Calculated properties

Calculations on a freestanding sheet of Sb$_2$Te$_3$ in #166 (3-layer) with revPBE+D3(BJ) yield an E$_{vac}$ − E$_{CBM}$ of 3.5 eV.